DFT results

With r2SCAN+rVV10, we obtain for CuBe2GaTe4 [I-42m] a magnetic moment of 0.00 μB per atom.
With r2SCAN meta-GGA, we obtain for ordered Mg0.75Zn0.25S [P-43m] a density of 2.53 g/cm³, an energy above competing phases of 35 meV/atom and a cohesive energy of 3.77 eV/atom.
Calculations on Sc5OsZn4 [P4/mmm] with Ziman's formula (on r2SCAN's electron-phonon coupling, with PBEsol's spin-orbit correction) yield a rise of the phonon-limited resistivity with temperature at 300 K in r2SCAN, with any correction for spin-orbit coupling of 0.361 % per K.
Calculations on BiNbTi2 [P4/mmm] with r2SCAN+rVV10 yield a ratio of the second-greatest to the greatest of the three principal plasma energies of 0.76, a share of sunlight that a flat surface absorbs of 43 %, a transmittance of daylight through a film 10 nm thick of 18 %, a plasmonic quality −ε1/ε2 at 633 nm of 0.00, a reflectance at 633 nm of 53 % and a contrast of the reflectance between polarisations at 633 nm of 6 points.
With r2SCAN+rVV10, we obtain for MoY6O12 [R-3] a magnetic moment of 0.00 μB per atom.
With r2SCAN meta-GGA, we obtain for AuOsSc2 [Fm-3m] a root-mean-square Fermi velocity of 6.52 10⁵ m/s, a plasma frequency along a of 5.90 eV, a plasma frequency along b of 5.90 eV and a plasma frequency along c of 5.90 eV.
Calculations on NaInSn2 [P212121] with r2SCANh yield a magnetic moment of 0.00 μB per atom.
With r2SCAN, of the electrons alone, at long wavelengths, we obtain for La2O2Te (lanthanum oxytelluride) [P-3m1] a birefringence of 0.035 and a refractive index of 2.424.
Calculations on Zn2GeSiAs4 [I-4] with r2SCAN meta-GGA yield a lattice thermal conductivity in its best direction at 300 K by the Boltzmann equation in r2SCAN of 19.42 W/(m K).
With Boltzmann equation in r2SCAN, we obtain for GdLa2O3 [P-3m1] (remark: without scattering by electrons or spins; metallic, and in good metals electrons carry most of the heat; the lattice part leaves out scattering by electrons, so may be too high) a ratio of the best direction's lattice thermal conductivity to the worst's at 300 K by the Boltzmann equation in r2SCAN of 1.25, a lattice thermal conductivity in its worst direction at 300 K by the Boltzmann equation in r2SCAN of 21.93 W/(m K), a mean lattice thermal conductivity at 300 K by the Boltzmann equation in r2SCAN of 25.55 W/(m K) and a mean lattice thermal conductivity in r2SCAN at 300 K in grains of 50 nm of 10.1 W/(m K).
With HSE06 hybrid DFT, we obtain for AlCd2AgTe4 [I-42m] a theoretical least direct gap of 1.77 eV.
With r2SCAN+rVV10, we obtain for GaLa3Te6 [Cmc21] a density of 5.81 g/cm³, an energy above competing phases of 52 meV/atom and a cohesive energy of 4.54 eV/atom.
With HSE06 hybrid DFT, we obtain for Ra4Zr3TiO12 [P4/mmm] a theoretical band gap of 3.27 eV.
Calculations on MoTiN2 [P63/mmc] with r2SCANh yield a formation energy of -1.01 eV per atom.
With r2SCAN meta-GGA, we obtain for TaBiSr2O6 [C2/m] a formation energy of -2.75 eV per atom.
With r2SCAN+rVV10, we obtain for TaCu2KSe4 [Ama2] a formation energy of -0.83 eV per atom.
With Meep, on r2SCAN, we obtain for Fe6VGe [P4/mmm] a wire-grid extinction ratio at 248 nm of 25.4 dB and a wire-grid transmittance at 248 nm of 48 %.
Calculations on CdCuAgSiTe4 [I-4] with AMSET without the carriers' screening of phonons (r2SCAN's bands fitted to HSE06's, with spin-orbit coupling) yield a Seebeck coefficient with 10¹⁹ electrons per cm³ at 600 K by AMSET of -206 μV/K, a rate at which polar phonons scatter electrons in the pure crystal at 600 K of 34.3 per ps and a share of polar phonons in the pure crystal's scattering of electrons at 600 K of 88 %.
Calculations on BaCu2SnS4 (CBTS) [P3121] with r2SCAN meta-GGA yield a formation energy of -0.97 eV per atom.
Calculations on CaThV2O8 [I-4m2] with HSE06 hybrid DFT yield a theoretical least direct gap of 4.67 eV, a density of 4.91 g/cm³ and an energy above competing phases of -61 meV/atom.
With r2SCAN+rVV10, we obtain for Hf2RbSe6 [Immm] a shear modulus of 29 GPa and a Young's modulus of 74 GPa.
With r2SCAN+rVV10, we obtain for Bi3Ba2 [Immm] a bulk modulus of 37 GPa.
Calculations on Ti2Fe4O9 [P1] (transition: Curie) with r2SCAN+U yield an energy of disordered spins above the order of 79 meV per spin, a share of their size that disordered spins keep of 101 % and a change of pressure as the spins disorder of 0.9 GPa.
Calculations on Fe8La4Ca3Ba9O30 [P1] with r2SCAN+U yield a volume of 15.3 Å³ per atom.
With r2SCAN meta-GGA, we obtain for ZnBi2O5 [Pbca] a magnetic moment of 0.00 μB per atom.
Calculations on the (010) surface of W2AlB2 [Cmmm] with r2SCAN meta-GGA yield a work function of 4.13 eV.
Calculations on Mo2O11P2 [Pnma] with r2SCAN+U yield a formation energy of -2.13 eV per atom.
Calculations on double perovskite ReSr2LiO6 [I4/m] with G0W0 from r2SCAN (with r2SCAN's spin-orbit coupling added) yield a theoretical least direct gap by G0W0 with spin-orbit coupling of 3.79 eV and a theoretical excess of the least direct gap over the band gap by G0W0 with spin-orbit coupling of 0.02 eV.
Calculations on MgAg2Zn [Fm-3m] (start: PBEsol) with G0W0 from PBEsol yield a lifetime of electrons at 2 eV by G0W0 from PBEsol of 16.1 fs, an inelastic mean free path of electrons at 2 eV by G0W0 from PBEsol of 16.9 nm, a lifetime of holes at 2 eV by G0W0 from PBEsol of 9.9 fs, an inelastic mean free path of holes at 2 eV by G0W0 from PBEsol of 10.6 nm and an inelastic mean free path of electrons at 5 eV by G0W0 from PBEsol of 4.4 nm.
Calculations on YbPSe3 [R-3] with HSE06 hybrid DFT yield a theoretical band gap of 1.39 eV.
Calculations on MgSr2Ge3 [Pnma] with r2SCAN meta-GGA yield a volume of 27.2 Å³ per atom.
With r2SCAN+rVV10, we obtain for InZnAgSe3 [Cm] an electron mass in the lightest direction of 0.08 mₑ, an electron mass in the heaviest direction of 0.10 mₑ, an electrons' distance to the next band at their edge of 2.37 eV, an electrons' least distance to the next band, among the states near their edge of 2.27 eV, a distance from the electrons' edge to the other spin's of 0.00 eV and a hole mass in the lightest direction of 0.26 mₑ.